Computed values

At the r²SCAN+rVV10 with HSE06 band edges level, I4/mmm TiAl₃(101)/Pnma GeS(100) (remark: this method failed a lab check: a barrier's change between two metals on one substrate) shows a Schottky barrier height for electrons of 0.859 eV and a Schottky barrier height for holes of 0.829 eV.
According to r²SCAN+rVV10, the Cu(111)/V₂O₅(001) interface (remark: this method failed a lab check: a work of adhesion's change between two substrates) has an interface separation energy of 1.08 J/m², a work of adhesion (capped at twice the metal surface energy) of 1.08 J/m² and a Young's contact angle of 115 degrees.
At the r²SCAN+rVV10 with HSE06 band edges level, R-3c LaAlO3(10-14) on Pnma GeSe(001) shows a hole barrier from LaAlO₃ into GeSe of -2.67 eV and an electron barrier from GeSe into LaAlO₃ of 1.25 eV.
At the r²SCAN+rVV10 with HSE06 band edges level, P6₃/mmc LaSeF(101̄2) on top of Fd3̄m Ge(110), coincidence cell 2 shows a hole barrier from LaSeF into Ge of -1.92 eV and an electron barrier from Ge into LaSeF of -0.145 eV.
According to r²SCAN+rVV10, a P6/mmm NbB₂(101̄1)/P6/mmm TiB₂(101̄1) stack has a work of separation per unit area of 5.71 J/m², a d_min (film–substrate) of 1.76 angstrom and a work function of NbB₂ minus that of TiB₂ of -0.231 eV.
At the r²SCAN with HSE06's edges level, dihafnium silicide (No. 140) shows a Schottky barrier height for electrons φ_Bn at the GaN(101̄0) contact, calculated with r2SCAN and HSE06 band-edge positions of 0.85 eV and a hole injection barrier E_F − E_VBM at the junction with GaN(101̄0) (r2SCAN, HSE06-corrected band edges) of 2.34 eV.
According to HSE, Ba₄Bi₂O (No. 107) has a hole Fermi surface complexity factor (HSE06) of 2.0, a smallest eigenvalue of the HSE06 hole effective mass tensor of 0.12 m_e, a largest principal hole effective mass (HSE06) of 2.27 m_e, a minimum same-k energy spacing between the topmost valence band and the next near the valence band maximum in HSE06 of 0.41 eV, an assured N_v*K* for holes (HSE06) of 2.0 and an assured hole density-of-states effective mass (HSE06) of 0.27 m_e.
At the r²SCAN with HSE06 band edges level, IrSc on amorphous ZrO2 (remark: a learned potential made the glass; doubtful) shows a Schottky barrier height for holes of 4.18 eV.
According to HSE06 + SOC, an InP₀.₇₅As₀.₂₅/InP heterostructure on a (001) InP substrate has an electron barrier from InP0.75As0.25 into InP of 0.115 eV, a hole barrier from InP0.75As0.25 into InP of 0.176 eV, a computed E_g(InP0.75As0.25) of 1.09 eV and a computed E_g(InP) of 1.38 eV.
According to r²SCAN, AlMnPt (No. 194) has a minimal coincident interface area (MCIA) with Si(001) at 2% tolerance of 119 Å² and a strain ε at the optimal simple lattice match with Si(001) of 9.9 %.
At the r²SCAN+rVV10 level, Fd-3m LuRh2(100) on Fm-3m YP(100) shows a work of separation per unit area of 2.32 J/m², a d_min (film–substrate) of 2.29 angstrom and a work function of LuRh₂ minus that of YP of 0.472 eV.
According to r²SCAN+rVV10 with HSE06 band edges, R3̄m CdCN₂(011̄2) on top of P3̄m1 Ge₂As₂Te₅(0001) has a hole barrier from CdCN₂ into Ge₂As₂Te₅ of -0.715 eV and an electron barrier from Ge₂As₂Te₅ into CdCN₂ of 2.43 eV.
According to HSE06 + SOC, a Ge/Ge₀.₉₆₈₇₅Si₀.₀₃₁₂₅ heterostructure on a (001) Si₀.₃₁₂₅Ge₀.₆₈₇₅ substrate has an electron barrier from Ge into Ge0.96875Si0.03125 of 0.00343 eV, a hole barrier from Ge into Ge0.96875Si0.03125 of 0.0309 eV, a computed E_g(Ge) of 0.699 eV and a computed E_g(Ge0.96875Si0.03125) of 0.734 eV.
According to r²SCAN+rVV10 with HSE06 band edges, P6₃mc InN(112̄0) on top of Pmc2₁ InGaN₂(100) [wurtzite (11-20)] has a hole barrier from InN into InGaN₂ of 0.0675 eV and an electron barrier from InGaN₂ into InN of -0.842 eV.
At the r²SCAN+rVV10 with HSE06 band edges level, F4̄3m ZnS(110) on top of I4̄2d CuAlS₂(110), coincidence cell 3 shows a hole barrier from ZnS into CuAlS₂ of -0.724 eV and an electron barrier from CuAlS₂ into ZnS of -0.456 eV.
According to r²SCAN+rVV10 with HSE06 band edges, Im3̄m W(100)/Ibam Ba₂ZnAs₂(010), coincidence cell 2 (remark: this method failed a lab check: a barrier's change between two metals on one substrate) has a Schottky barrier height for electrons of 0.132 eV and a Schottky barrier height for holes of 0.985 eV.